Computed values

When VNb4 (space group C2/m) is calculated with r2SCAN, the mean V-site bond distance (CN = 14) is 2.974 Å.